{"formula": "SnSiO4", "sg": "Cmmm", "case": "Bi substituting for Sn, under +1% of biaxial strain in the (001) plane ({001} on the underlying tetragonal axes), 1 in 4", "xc": "PBEsol", "lattice constant a [Å]": 6.338, "lattice constant b [Å]": 6.501, "lattice constant c [Å]": 2.999, "mean distance from the doped site to its 6 nearest neighbours [Å]": 2.157, "change in volume per atom [%]": 2.085}
{"formula": "tetragonal germanium dioxide(001) surface", "case": "5.8 Å thick layer", "xc": "MS2", "ionization energy [eV]": 8.3}
{"formula": "scandium aluminate", "sg": "Imma", "xc": "SevenNet-l3i5 (machine-learned potential)", "formation energy [eV per atom]": -3.2}
{"formula": "MoWSi4", "sg": "Cmmm", "case": "neutral W vacancy (VW), supercell size: 36 atoms, reference: pure elements", "xc": "PBEsol", "formation energy [eV]": 3.5}
{"formula": "KAlF4", "sg": "I-4m2", "case": "(100) surface, 11.0 Å film", "xc": "PBE", "electron affinity [eV]": 2.7}
{"formula": "L10 NiCu", "xc": "MEAM (force field)", "elastic Debye temperature [K]": 418.8}
{"formula": "antifluorite lithium selenide", "xc": "PBEsol", "mean electronic relative permittivity": 4.429, "long-wavelength refractive index (mean over directions)": 2.105, "birefringence (extraordinary less ordinary index)": 0.000}
{"formula": "SnSi5Ge6", "sg": "Pm", "xc": "GFN1-xTB (tight binding)", "volume [Å³ per atom]": 24}
{"formula": "Rb3CsAs4O8", "sg": "Pm", "xc": "PBE+D3(BJ)", "remark": "doubtful", "hole mass (harmonic mean over directions) [m_e]": 3.362}
{"formula": "ReTaS4", "sg": "Pm", "case": "2D slab, 1-layer-thick film", "xc": "PBE+D3(BJ)", "computed band gap [eV]": 1.3}
{"formula": "IrMn3(0001) surface", "sg": "P63/mmc", "case": "8.0 Å thick layer", "xc": "WC", "remark": "doubtful", "density of states within about 0.2 eV of the Fermi level [states/eV per atom]": 1.207}
{"formula": "anti-CdCl2-type cesium oxide(11-20) surface", "case": "6.2 Å thick layer", "xc": "LDA", "electron affinity [eV]": 2.0, "experiment": "Cs2O (R-3m): electron affinity = 0.6 eV (n-type)"}
{"formula": "beta-Ge3N4", "sg": "P63/m", "case": "(0001) surface, 4.7 Å film", "xc": "HSE06@PBE", "computed band gap [eV]": 1.3}
{"formula": "Ga6As5Sb", "sg": "R3", "case": "Si dopant on an As site (SiAs) (site 3 of 3), 20% Si doping", "xc": "r2SCAN", "lattice constant a [Å]": 6.969, "mean distance from the doped site to its 4 nearest neighbours [Å]": 2.394, "change in volume per atom [%]": -0.803}
{"formula": "NaCrSe2", "sg": "R-3m", "case": "(11-20) surface, 3.8 Å film", "xc": "PBE", "surface energy [J/m²]": 0.4}
{"formula": "MnFeCo3Ni3", "sg": "P4mm", "case": "Pd substituting for Ni (next to 4 Co, 4 Fe and 4 Ni), 16.7% Pd", "xc": "r2SCAN", "lattice constant a [Å]": 3.580, "lattice constant c [Å]": 7.187, "mean distance from the doped site to its 12 nearest neighbours [Å]": 2.554, "change in volume per atom [%]": 3.151}
{"formula": "Sn4S7Se", "sg": "Pm", "case": "As dopant on a S site (AsS) (site 7 of 7), 1 of 14 replaced", "xc": "PBE+D3(BJ)", "lattice constant a [Å]": 6.393, "lattice constant b [Å]": 3.691, "lattice constant c [Å]": 11.69, "mean distance from the doped site to its 3 nearest neighbours [Å]": 2.741, "change in volume per atom [%]": -0.074}
{"formula": "Zn2SSe(11-20) surface", "sg": "R3m", "case": "7.8 Å thick layer", "xc": "PBE", "ionization energy [eV]": 5.8}
{"formula": "ScTaC2", "sg": "R-3m", "case": "(11-20) surface, 6.3 Å film", "xc": "PBEsol", "work function [eV]": 3.5}
{"formula": "Ni2Fe3(010) surface", "sg": "Fmmm", "case": "5.7 Å thick layer", "xc": "PBE", "surface energy [J/m²]": 2.3}
{"formula": "Ti5C2N3(100) surface", "sg": "C2/m", "case": "17.5 Å thick layer", "xc": "PBEsol", "remark": "doubtful: it includes the strain energy of another functional's geometry", "surface energy [J/m²]": 4.3}
{"formula": "WSTe", "case": "Sb dopant on a Te site (SbTe) in a sheet, 14.3% Sb doping", "xc": "HSE06", "computed widest gap near the Fermi level [eV]": 1.184, "computed gap between filled and empty levels [eV]": 0.000}
{"formula": "Cd2HgS2Se", "sg": "P3m1", "case": "Al dopant on a Cd site (AlCd) (next to 4 S), 1 of 8 replaced", "xc": "PBE", "lattice constant a [Å]": 4.265, "lattice constant c [Å]": 10.45, "mean distance from the doped site to its 4 nearest neighbours [Å]": 2.336, "change in volume per atom [%]": -0.729}
{"formula": "Zn2SeTe(11-20) surface", "sg": "R3m", "case": "8.3 Å thick layer", "xc": "PW91", "computed band gap [eV]": 1.8, "experiment": "bulk ZnSe0.5Te0.5 (alloy, F-43m): band gap = 2.3 eV"}
{"formula": "hexagonal close-packed zinc(0001) surface", "case": "16.2 Å thick layer", "xc": "PBE", "remark": "doubtful: it includes the strain energy of another functional's geometry", "surface energy [J/m²]": 0.2, "experiment": "surface energy = 0.575 J/m² (hcp, single crystal, (0001) face, cleavage)"}
{"formula": "Sc2AlN3", "sg": "P-3m1", "case": "neutral Sc vacancy (site 1 of 3), 48-atom cell, from the pure elements", "xc": "r2SCAN", "remark": "doubtful: it includes the strain energy of another functional's geometry", "formation energy [eV]": 9.9}
{"formula": "wurtzite CdTe", "sg": "P63mc", "case": "(10-10) surface, 4.0 Å film", "xc": "SevenNet-0+D3(BJ) (machine-learned potential)", "surface energy [J/m²]": 0.3}
{"formula": "Ga2AlAs3", "sg": "P3m1", "case": "neutral As interstitial, 24-atom cell", "xc": "PBE0", "computed widest gap near the Fermi level [eV]": 1.282, "computed gap between filled and empty levels [eV]": 1.282, "largest spin moment on one atom [μB]": 0.319}
{"formula": "Pt6Se5STe6", "sg": "P31m", "xc": "r2SCAN", "remark": "doubtful: it includes the strain energy of another functional's geometry", "formation energy [eV per atom]": -0.4}
{"formula": "Ni3CuSr2As4", "sg": "C222", "xc": "SevenNet-l3i5 (machine-learned potential)", "volume [Å³ per atom]": 18}
{"formula": "In3NAs2(11-20) surface", "sg": "P3m1", "case": "8.1 Å thick layer", "xc": "PET-OMat-S (machine-learned potential)", "surface energy [J/m²]": 0.3}
{"formula": "NiPd(100) surface", "sg": "Pmmn", "case": "9.4 Å thick layer", "xc": "PBE", "magnetic moment [μB per atom]": 0.5}